Computed values

| Crystal | Case | Functional | Remark | Thermochemical threshold energy at 0 K [eV] |
|---|---|---|---|---|
| gas-phase EI fragmentation pathway GeH(SiH₃) + e⁻ → [GeH]⁺ + SiH₃ + 2e⁻ | - | ωB97M-V//ωB97X-D3(BJ) | not checked against measurements | 10.11 |
| gas-phase reaction e + Mo(CO)₂(NO) → CO⁺ + Mo(CO)(NO) + 2e | - | ωB97M-V//ωB97X-D3(BJ) | not checked against measurements; a ground state's spin is unsure | 15.70 |
| dissociation of an isolated ReOF₃ molecule into ReF₃ and O⁻ upon capture of a free electron | - | PBE0-D3(BJ)//ωB97X-D3(BJ) | not checked against measurements | 4.78 |
| the gas-phase dissociative electron attachment e⁻ + WClBr4 → WClBr3⁻ + Br | - | ωB97M-V//ωB97X-D3(BJ) | not checked against measurements; far from the other functionals | -0.59 |
| the gas-phase dissociative ionization e⁻ + RhBr(CO)3 → Rh(CO)3⁺ + Br + 2 e⁻ | - | CCSD(T)//ωB97X-D3(BJ) | not checked against measurements | 10.67 |
| gas-phase electron-impact dissociative ionization GeClBr₃ + e⁻ → Cl⁺ + GeBr₃ + 2e⁻ | - | PBE0-D3(BJ)//ωB97X-D3(BJ) | not checked against measurements | 16.55 |
| the gas-phase dissociative electron attachment e⁻ + Hf(OH)4 → Hf(OH)3 + OH⁻ | - | B2GP-PLYP-D3(BJ)//ωB97X-D3(BJ) | not checked against measurements | 3.92 |
| gas-phase dissociative electron attachment e⁻ + acac → CH3C(O)CHCO + CH3⁻ | parent molecule: the neutral radical of the acetylacetonato ligand | B2GP-PLYP-D3(BJ)//ωB97X-D3(BJ) | not checked against measurements | 1.10 |
| gas-phase dissociative electron attachment e⁻ + AcOMe → CH3C(O)OCH2 + H⁻ | parent molecule: methyl acetate | PBE0-D3(BJ)//ωB97X-D3(BJ) | not checked against measurements; a structure keeps a stray imaginary mode | 3.43 |
| gas-phase dissociative electron attachment e⁻ + SnMe3(SiMe3) → SnMe2(SiMe3) + CH3⁻ | - | ωB97M-V//ωB97X-D3(BJ) | not checked against measurements | 2.84 |
| gas-phase EI fragmentation pathway RhH(CO) + e⁻ → [RhH]⁺ + CO + 2e⁻ | - | ωB97M-V//ωB97X-D3(BJ) | not checked against measurements; unsure, as CCSD(T) disagrees | 10.06 |
| gas-phase DI channel e⁻ + H₂NCH₂CH₂NH₂ → 2e⁻ + NH₂CHCH₂NH₂⁺ + H | parent molecule: ethylenediamine | ωB97M-V//ωB97X-D3(BJ) | - | 9.18 |
| gas-phase electron-impact dissociative ionization NbOBr + e⁻ → Br⁺ + NbO + 2e⁻ | - | B2GP-PLYP-D3(BJ)//ωB97X-D3(BJ) | not checked against measurements | 15.60 |
| the gas-phase dissociative electron attachment e⁻ + PhPO3H2 → C6H6O3P⁻ (SMILES [O]P(=O)(O)c1ccccc1) + H | parent molecule: phenylphosphonic acid | B2GP-PLYP-D3(BJ)//ωB97X-D3(BJ) | not checked against measurements | 0.54 |
| dissociative electron attachment to gas-phase InF₂Cl yielding InF₂⁻ + Cl | - | r²SCAN-D4//ωB97X-D3(BJ) | not checked against measurements | 0.50 |
| gas-phase dissociative ionization e⁻ + Ti(NCO)(OMe)3 → Ti(OMe)3⁺ + NCO + 2 e⁻ | - | PBE0-D3(BJ)//ωB97X-D3(BJ) | not checked against measurements | 10.96 |